Computed values

Within HSEsol, B on Si's site next to interstitial K in α-quartz SiO2 (P3221) (in its lowest form at each charge) (remark: not checked against measurements) is found to have a relaxation volume (charge +1, Fermi level at the valence band top) of 36.2 Å³ and a relaxation volume (charge +1, Fermi level at the conduction band bottom) of 52.9 Å³.
The recoil ejection of In from the surface of bare bixbyite In2O3(111) (PKA: In, 5 In-O bonds to the surface, depth 0.87 Å below the highest atom, recoil energy 17.47 eV at polar angle 25° from the outward normal, random unblocked azimuth, 1.78 nm² cell, 0 K, single MD trajectory) was studied in r2SCAN molecular dynamics, where its magnetic moment within the In's atomic spheres (at 11.42 fs) equals 0.00 μB, its magnetic moment within the In's atomic spheres (at 22.16 fs) equals 0.00 μB, its magnetic moment within the In's atomic spheres (at 33.76 fs) equals 0.24 μB, its magnetic moment within the In's atomic spheres (at 46.1 fs) equals 0.28 μB, its magnetic moment within the In's atomic spheres (at 59.28 fs) equals 0.23 μB and its magnetic moment within the In's atomic spheres (at 73.63 fs) equals 0.01 μB.
An O atom (bonded to 2 Ga and 1 Zn; 3.59 Å from the defect) at interstitial H (charge -1; as a hydroxyl; nearest metals In at 2.4 Å, Ga at 2.5 Å, Ga at 2.7 Å, In at 2.8 Å and In at 2.8 Å) in In-Ga-Zn oxide (amorphous, 1:4:1 metal atomic ratio) was studied in LAK on r2SCAN geometries (remark: such values missed their lab check; a learned potential made the glass; metals trap two of the electrons, and in HSE06 such forms are almost never as stable as charge +1; includes a lasting rearrangement of the glass), where its quadrupole coupling C_Q of ¹⁷O equals 5.39 MHz.
The reaction N-H* + GaMe3 → N-GaMe2* + CH4 (first ligand exchange) on TiN(111), with a full layer of NH in the places of the next N (0.93 nm² cell) was studied in r2SCAN+rVV10 (remark: not checked against measurements), where its adsorption energy before reaction (negative if bound) equals -0.61 eV, its reaction energy (from the separated reactants to the separated products) equals -1.17 eV, its reaction energy (from the separated reactants to the adsorbed products, before desorption) equals -1.37 eV and its desorption energy of the gaseous product equals 0.19 eV.
Ti on the Si site neighboring Sc on the Si site in 4H-SiC (P6$_{3}$mc, #186) (4H polytype, charge 0, spin 1/2, on the quasi-cubic site of Si and the quasi-cubic site of Si, about C1 symmetry, nucleus: Sc with 4 C at 2.08 to 2.17 Å, part of the defect, 2.17 Å from the atom with the most spin) was studied in r2SCAN on HSE06 geometries (remark: transition-metal guests' couplings missed their lab check), where its isotropic ⁴⁵Sc hyperfine coupling a equals 63.7 MHz and its axial ⁴⁵Sc hyperfine coupling b (A∥ = a + 2b) equals 29.7 MHz.
Within HSE06//r2SCAN+rVV10, restructured a-Si$_{3}$N$_{4}$ with NH$_{2}$ and NH groups after substituting F for 3.4 NH$_{2}$ groups per nm² (simulation cell with a 1.16 nm² cross-section parallel to the surface) (remark: a rebuilt layer, which a real surface needn't reach; one patch of a glass that a learned potential made; the starting surface has a lower form) is found to have a lowest unoccupied level of the slab's upper half (relative to vacuum) of -1.47 eV.
An O atom (bonded to 1 In and 2 Ga; to 1 In and 3 Ga without the defect; 2.86 Å from the defect) at an O vacancy (charge 0; the missing O was bonded to 1 In and 2 Ga; nearest metals In at 1.8 Å, Ga at 1.8 Å, Ga at 3.0 Å, Ga at 3.1 Å and Ga at 3.5 Å) in amorphous indium gallium oxide with an atomic In:Ga ratio of 1:5 was studied in HSE06 on r2SCAN geometries (remark: such values missed their lab check; a learned potential made the glass), where its quadrupole coupling C_Q of ¹⁷O equals 3.11 MHz.
an N-vacancy–2H complex near the interface of a Si$_{3}$N$_{4}$ overlayer on Si(001) (within non-crystalline Si$_{3}$N$_{4}$, 0.3 Å from interface no. 1) was studied in HISS (remark: one site in one model; one charge is only metastable; the passivant doesn't stay bonded at the defect; the same calculation in HSE06 missed its lab check), where its transition level above valence band of Si (+3/+1) equals -0.53 eV and its transition level above valence band of Si (+2/+1) equals -1.09 eV.
Within r2SCAN, a Zn atom (bonded to 4 O; 3.53 Å from the defect) at interstitial H (charge +1; as a hydroxyl; nearest metals Ga at 2.4 Å, Ga at 2.4 Å, Zn at 2.5 Å, Zn at 2.6 Å and Zn at 2.9 Å) in amorphous gallium zinc oxide with an atomic Ga:Zn ratio of 1:1 (remark: such values missed their lab check; a learned potential made the glass) is found to have a quadrupole coupling C_Q of ⁶⁷Zn of -19.4 MHz and a field-gradient asymmetry η of 0.89.
Within optB86b-vdW, an antiparallel bilayer of GeI2 sliding from AbC AcB to AbC BaC stacking (sites lettered from the bottom, anions in capitals) (remark: the same calculation in r2SCAN+rVV10 missed its lab check; sensitive to the choice of valence shells) is found to have a width of a shear domain wall (Frenkel-Kontorova model) of 2.88 nm.
Within HSE06 on r2SCAN+rVV10 geometries, indium- and lutetium-codoped wurtzite AlN, with 8.33% and 8.33% of cation sites occupied, respectively (fully relaxed, one Al$_{40}$In$_{4}$Lu$_{4}$N$_{48}$ SQS, uniform switching through the layered hexagonal (P6_3/mmc) structure) is found to have a calculated band gap (at the transition state) of 3.66 eV.
Within r2SCAN+rVV10, the etch step *Al + *OH + HI(g) → *Al-I + H2O(g) (HI turning OH into H2O) on hydroxylated α-Al2O3(1-102), with 4.1 terminal OH and 4.1 bridging OH per nm² (1.22 nm² cell) is found to have a change in the cell's outward dipole (after the step, with any gaseous product gone, from the surface before the step) of -0.46 e Å.